orthorhombic Sc6PS4 (Cmcm)
functional: r2SCAN
σ_abs/V for a small spherical nanoparticle in water at λ = 400–700 nm: 34 μm²/μm³
σ_abs/V for a small spherical nanoparticle in water at λ = 700–1350 nm: 7.6 μm²/μm³

rhombohedral Sc4PdCuGa2 (R-3m)
functional: r2SCAN
σ_abs/V for a small spherical nanoparticle in water at λ = 400–700 nm: 18 μm²/μm³
σ_abs/V for a small spherical nanoparticle in water at λ = 700–1350 nm: 9.9 μm²/μm³

tetragonal Y2Ni2Ir2P3 (I-4m2)
functional: r2SCAN
σ_abs/V for a small spherical nanoparticle in water at λ = 400–700 nm: 13 μm²/μm³
σ_abs/V for a small spherical nanoparticle in water at λ = 700–1350 nm: 4.8 μm²/μm³

tetragonal Pd2PtAl (I4/mcm)
functional: r2SCAN
σ_abs/V for a small spherical nanoparticle in water at λ = 400–700 nm: 14 μm²/μm³
σ_abs/V for a small spherical nanoparticle in water at λ = 700–1350 nm: 4.9 μm²/μm³

HfAu2Zn (P63/mmc)
functional: r2SCAN
σ_abs/V for a small spherical nanoparticle in water at λ = 400–700 nm: 12 μm²/μm³
σ_abs/V for a small spherical nanoparticle in water at λ = 700–1350 nm: 7.3 μm²/μm³

rhombohedral YZrAs2 (R-3m)
functional: r2SCAN
σ_abs/V for a small spherical nanoparticle in water at λ = 400–700 nm: 13 μm²/μm³
σ_abs/V for a small spherical nanoparticle in water at λ = 700–1350 nm: 12 μm²/μm³

BaAuGe3 (I4mm)
functional: r2SCAN
σ_abs/V for a small spherical nanoparticle in water at λ = 400–700 nm: 13 μm²/μm³
σ_abs/V for a small spherical nanoparticle in water at λ = 700–1350 nm: 4.0 μm²/μm³

tetragonal Mg2ZnIn8 (P4/mmm)
functional: r2SCAN
σ_abs/V for a small spherical nanoparticle in water at λ = 400–700 nm: 4.2 μm²/μm³
σ_abs/V for a small spherical nanoparticle in water at λ = 700–1350 nm: 1.2 μm²/μm³

monoclinic TiPd6Cu2 (C2/m)
functional: r2SCAN
σ_abs/V for a small spherical nanoparticle in water at λ = 400–700 nm: 13 μm²/μm³
σ_abs/V for a small spherical nanoparticle in water at λ = 700–1350 nm: 3.2 μm²/μm³

Sr2GaN (Pnma)
functional: r2SCAN+rVV10
σ_abs/V for a small spherical nanoparticle in water at λ = 400–700 nm: 18 μm²/μm³
σ_abs/V for a small spherical nanoparticle in water at λ = 700–1350 nm: 18 μm²/μm³

Cu2Ag (I4/mmm)
functional: r2SCAN
σ_abs/V for a small spherical nanoparticle in water at λ = 400–700 nm: 30 μm²/μm³
σ_abs/V for a small spherical nanoparticle in water at λ = 700–1350 nm: 1.1 μm²/μm³

orthorhombic Y4Au3Si (Pmm2)
functional: r2SCAN
σ_abs/V for a small spherical nanoparticle in water at λ = 400–700 nm: 26 μm²/μm³
σ_abs/V for a small spherical nanoparticle in water at λ = 700–1350 nm: 6.0 μm²/μm³

rhombohedral Sc8PSe3S4 (R-3m)
functional: r2SCAN
σ_abs/V for a small spherical nanoparticle in water at λ = 400–700 nm: 31 μm²/μm³
σ_abs/V for a small spherical nanoparticle in water at λ = 700–1350 nm: 11 μm²/μm³

tetragonal ErZnSn2 (P4/nmm)
functional: r2SCAN
σ_abs/V for a small spherical nanoparticle in water at λ = 400–700 nm: 11 μm²/μm³
σ_abs/V for a small spherical nanoparticle in water at λ = 700–1350 nm: 6.1 μm²/μm³

tetragonal TiCoPdSn (I-4m2)
functional: r2SCAN
σ_abs/V for a small spherical nanoparticle in water at λ = 400–700 nm: 10 μm²/μm³
σ_abs/V for a small spherical nanoparticle in water at λ = 700–1350 nm: 4.1 μm²/μm³

orthorhombic Pd6ZnAl5 (Immm)
functional: r2SCAN
σ_abs/V for a small spherical nanoparticle in water at λ = 400–700 nm: 38 μm²/μm³
σ_abs/V for a small spherical nanoparticle in water at λ = 700–1350 nm: 0.90 μm²/μm³